Simulation summary

Calculations on GeN₃P (space group Cc, No. 9) with r2SCAN yield a shear modulus G of 93 GPa and an elastic modulus (E) of 221 GPa. Calculations on Ca2AgBiTe4 (space group P2/m) with r2SCAN+rVV10 yield a ρ of 6.09 g/cm3 and an energy of cohesion of 3.48 eV per atom.